DFT results

We ran r2SCAN on Ho₆Ga₂Al (Immm) and found that its ρ is 8.14 g/cm³ and its DOS at the Fermi level is 0.46 per eV per atom.
We ran r2SCAN on ZrCd₈Zn₇Si₁₆P₃₂ (I-4) and found that its formation energy is -0.3 eV/atom.
When a (121)-oriented PdSnSe₂ surface (Pmn2₁) is calculated with r²SCAN+rVV10, the surface energy per unit area is 0.7 J/m².
We ran RPBE on a (001)-oriented PrNiSi₂ surface (Cmcm) (slab: large) and found that its DFT-RPBE adsorption energy E_ads of S is -1.81 eV.